crystal, symmetry, theory, remark, electronic thermal conductivity by Wiedemann Franz at 300 K [W/(m K)], bulk over shear modulus, longitudinal sound speed [km/s], transverse sound speed [km/s], mean sound speed [km/s], Debye temperature [K], minimum lattice thermal conductivity [W/(m K)]
Y2Ir2Zn, Immm, r²SCAN, "metallic, and in good metals electrons carry most of the heat", 24, 2.96, 4.23, 2.04, 2.29, 252, 0.63
Zr2B, R-3m, r²SCAN, "metallic, and in good metals electrons carry most of the heat", 17, 1.93, 5.80, 3.21, 3.57, 414, 1.0